Computed values

PBEsol+D3(BJ) predicts that CdHg2S3 in Cm, No. 8 ((100) in-plane biaxial strain of -1%) has a mean atomic volume of 24.0 Å³ per atom.

PBE predicts that La4O4S3Te in Cm, No. 8 ((100) in-plane biaxial strain of -1%) has a unit cell dimension a of 6.086 Å, a unit-cell parameter b of 13.45 Å, a length of lattice vector c of 6.000 Å, a theoretical density of 5.701 g/cm3, a mean nearest-neighbour distance of 2.349 Å and a shortest S–X distance (X in the first shell) of 2.137 Å.

r2SCAN gives stannite Cu2HgGeS4 in I-42m (+2.25% biaxial strain in the (001) plane, other dimensions held) a mean nearest-neighbour distance of 2.335 Å, a shortest Hg–X distance (X in the first shell) of 2.613 Å and a distance from mercury to the furthest atom in its first coordination sphere of 2.613 Å.

rigid-ion Morse (force field) predicts that BaO6SrZr2 in Amm2, No. 38 ((001) in-plane biaxial strain of -1.5%) (remark: doubtful) has a strain energy per atom of 7.253 meV per atom and an avg. in-plane stress (+ = tension) of -5.462 GPa.

PBEsol predicts that monoclinic HfO2 ((001) plane strained biaxially by +2.4%, remaining dimensions unchanged) has a computed band gap of 3.91 eV. In the lab, unstrained HfO2 (monoclinic, P21/c) shows a band gap of 5.7 eV.

PW91 gives BaO2PbS in P4/mmm, No. 123 (remark: doubtful) a near-Fermi-level density of states (DOS, window half-width ≈ 0.2 eV) of 0.281 states/eV per atom.

LDA predicts that Mo2SSe2Te in P3m1 (+1.5% biaxial strain in the (0001) plane, other dimensions held) has a strain energy per atom of 6.471 meV per atom and an avg. in-plane stress (+ = tension) of 3.332 GPa.

PBE predicts that CoMnNiPt in Pmmm, No. 47 has a near-Fermi-level density of states (DOS, window half-width ≈ 0.2 eV) of 1.089 states/eV per atom, a spin polarization around the Fermi energy of 32.92 % and a maximum site-projected spin moment of 2.898 μ_B.

PBE gives GeO4Sn in Cc, No. 9 (fixed SnSiO4 cell) a mean nearest-neighbour distance of 1.817 Å and an average distance from the Ge site to its 4 nearest neighbors of 1.755 Å.

rVV10 gives WTiS2Te2 in P3m1 a theoretical density of 6.627 g/cm3, a mean nearest-neighbour distance of 2.566 Å, a unit cell dimension a of 3.476 Å, a length of lattice vector c of 13.19 Å and an average distance from the Ti site to its 6 nearest neighbors of 2.625 Å.

PW91 gives Hf2O8TiZr in P-42m, No. 111 ((001) in-plane biaxial strain of -1.2%) a mean atomic volume of 10.9 Å³ per atom.

PBE+U predicts that FeMg2Nb2O8 in C2/c, No. 15 has a mean atomic volume of 11.7 Å³ per atom.

PET-OMat-S (machine-learned potential) predicts that AlBGa2Sb4 in R3m, No. 160 has a mean atomic volume of 27.1 Å³ per atom.

HSE06 gives Al2As2InSb in Imm2, No. 44 (uniaxial strain ∥ [001]: -1%) a computed band gap of 1.12 eV.

LDA gives Co4NiSi10 in C2/m (remark: doubtful: it includes the strain energy of another functional's geometry) a formation energy of -0.58 eV atom⁻¹.

PBEsol gives Sc2InGaS6 in Cm (-2% biaxial strain in the (001) plane) a unit cell dimension a of 12.81 Å, a unit-cell parameter b of 3.671 Å, a length of lattice vector c of 9.150 Å, a theoretical density of 3.764 g/cm3, a mean nearest-neighbour distance of 2.389 Å and a shortest In–X distance (X in the first shell) of 2.419 Å.